r²SCAN with a full core hole gives an O atom (of a hydroxyl; neighbours Zn at 2.03 Å (which has 4 O), Zn at 2.11 Å (4 O), Zn at 2.12 Å (4 O); H at 0.971 Å; 0.97 Å from the defect) at interstitial H (charge +1; as a hydroxyl; nearest metals Zn at 2.5 Å, Zn at 2.6 Å, Zn at 2.6 Å, In at 2.7 Å and In at 3.2 Å) in low-density amorphous InGaZnO4 (5.24 g/cm³) (1 eV broadening, energies calibrated against the measured ZnO peak) (remark: such values missed their lab check; a learned potential made the glass; includes a lasting rearrangement of the glass) an O K-edge absorption onset at a cross section of 0.25 Mb of 533.44 eV, an E_centroid (O K-edge XAS, 528–548 eV) of 539.03 eV, an O K-edge XAS peak position (1st of 2 peaks) of 535.9 eV and a photon energy of O K-edge absorption peak 2 of 2 of 537.6 eV.